Computed values

A surface Ti atom (bonded to 8 Si, and to O of the adsorbate; 0.1 Å above the adsorbate-free surface's top heavy atom) beside reacted W(CO)6 (split into C6O5W (on Si and Ti) and O (on Si and Ti)) on pristine C54 TiSi₂(001) (coverage 0.64 × 10¹⁴ cm⁻²) was studied in r²SCAN ΔSCF on r²SCAN+rVV10 geometries (remark: its lab check passed, but had no case like this; the thin slab distorts; the surface is metastable, as it has a lower form; its calibration, in a metal, may not carry over; other products may be lower), where its core-level Ti 2p3/2 binding energy (from the Fermi level, calibrated to one measured line) equals 453.95 eV.

A surface Ti atom (bonded to 4 O, and to O of the adsorbate; 1.6 Å below the adsorbate-free surface's top heavy atom) beside the adsorbed product of the step OH* + HCOOH → O2CH* + H2O on hydroxylated anatase TiO2(001), with 4.7 terminal OH per nm² (coverage 0.78 per nm²) was studied in HSE06 ΔSCF on r²SCAN+rVV10 geometries (remark: the real surface's full reconstruction is left out; its calibration, in a metal, may not carry over; the product may have lower forms; less sure for a transition metal in a compound), where its core-level Ti 2p3/2 binding energy (from the vacuum level of the adsorbate-free surface, calibrated to one measured line) equals 463.38 eV.